At the DFT-r2SCAN level, the magnesium lead sulfide MgPb2S3 (space group Immm) shows a formation energy of -1.0 eV/atom.

According to PET-MAD-S 1.6 (machine-learned potential), V3Mo2 (space group R-3m) has a formation energy of -0.2 eV/atom.

At the DFT (LDA) level, Sb2OSSe (space group C2/m) (remark: doubtful: it includes the strain energy of another functional's geometry) shows a formation energy of -0.7 eV/atom.

At the r2SCAN+D3(BJ) level, the Pt-Pd-Cu compound PtPd2Cu (space group Cmcm) shows a formation energy of -0.1 eV/atom.

At the BEEF-vdW level, Sr2SbBr (space group R-3m) shows a formation energy of -1.6 eV/atom.

According to DFT-HSE06, W5Mo7 (space group C2/m) (remark: doubtful: it includes the strain energy of another functional's geometry) has a formation energy of 0.0 eV/atom.

At the DFT-r2SCAN level, Zr2PtGe2 (space group C2/m) shows a formation energy of -1.0 eV/atom.

According to DFT-r2SCAN, AuIrRhRuMg4 (space group P2/m) has a formation energy of -0.3 eV/atom.

At the SevenNet-0 (machine-learned potential) level, the barium calcium ruthenium oxide BaCa3Ru4O12 (space group Pm) shows a formation energy of -1.8 eV/atom.

At the r2SCAN-L level, the Mn-Pd-Au compound Mn2Pd3Au6 (space group C2/m) (remark: doubtful: it includes the strain energy of another functional's geometry) shows a formation energy of -0.2 eV/atom.

According to rVV10, Mo3TaSe2S4Te2 (space group Cm) has a formation energy of -0.7 eV/atom.

At the rVV10 level, Ga5AlIn2Te4S4 (space group Cm) shows a formation energy of -0.5 eV/atom.

According to SevenNet-l3i5+D3(BJ) (machine-learned potential), Sn3Ge2S5Se5 (space group Cm) has a formation energy of -0.4 eV/atom.

According to vdW-DF2, La2Y4Sn3O2 (space group I4/mmm) (remark: doubtful: it includes the strain energy of another functional's geometry) has a formation energy of -1.6 eV/atom.

According to DFT-PBEsol, Ti2NbSn (space group Cmcm) has a formation energy of -0.4 eV/atom.

According to DFT-r2SCAN, Cu3MgS2Te2 (space group C2) (remark: doubtful: it includes the strain energy of another functional's geometry) has a formation energy of -0.4 eV/atom.

At the r2SCAN-L level, the W-Pt compound WPt8 (space group I4/mmm) (remark: doubtful: it includes the strain energy of another functional's geometry) shows a formation energy of -0.2 eV/atom.

According to DFT-HSE06, ZnCu2CaBa2O6 (space group P4/mmm) (remark: doubtful: it includes the strain energy of another functional's geometry) has a formation energy of -1.8 eV/atom.

At the DFT-PBEsol level, the zirconium titanium cobalt silicide ZrTi5Co4Si6 (space group Amm2) shows a formation energy of -0.9 eV/atom.

At the PET-OMAD-S+D3(BJ) (machine-learned potential) level, the barium strontium magnesium hydride BaSrMgH6 (space group P3m1) shows a formation energy of -0.6 eV/atom.

According to DFT (LDA), Sr6GeO8 (space group Fm-3m) (remark: doubtful: it includes the strain energy of another functional's geometry) has a formation energy of -2.9 eV/atom.

According to PET-MAD-S 1.6 (machine-learned potential), SnHgPb2Te2Se2 (space group P2/m) has a formation energy of -0.4 eV/atom.

At the DFT-r2SCAN level, the indium copper bismuth antimonide In4Cu4BiSb3 (space group P-43m) shows a formation energy of 0.0 eV/atom.

According to HSE06+D3(BJ), a sheet of PdV2Te6 (space group C2/m) (1 layer) (remark: doubtful: it includes the strain energy of another functional's geometry) has a formation energy of -0.2 eV/atom.

According to DFT-r2SCAN, Hg3S2Te (space group Cc) (remark: doubtful: two programs disagree under PBEsol) has a formation energy of -0.2 eV/atom.

According to SevenNet-0 (machine-learned potential), the yttrium silver aluminum germanide YAgAl4Ge2 (space group R-3m) has a formation energy of -0.3 eV/atom.

According to r2SCAN+SOC, the Mg-Pd compound Mg5Pd (space group P4/mmm) (remark: doubtful: it includes the strain energy of another functional's geometry) has a formation energy of -0.2 eV/atom.

At the SOGGA level, the Pt-Ni compound PtNi3 (space group I4/mmm) (remark: doubtful: it includes the strain energy of another functional's geometry) shows a formation energy of -0.1 eV/atom.

According to rev-vdW-DF2, the calcium platinum germanide CaPtGe (space group P2_13) (remark: doubtful: it includes the strain energy of another functional's geometry) has a formation energy of -0.8 eV/atom.

According to DFT-PBEsol, ordered Zr0.2Ti0.8Fe (space group P4/mmm) has a formation energy of -0.4 eV/atom.

According to DFT (LDA), the barium silver copper sulfide BaAgCuS2 (space group Cmme) has a formation energy of -1.1 eV/atom.

According to DFT (LDA), MgNi2Al (space group P4/mmm) (remark: doubtful: it includes the strain energy of another functional's geometry) has a formation energy of -0.5 eV/atom.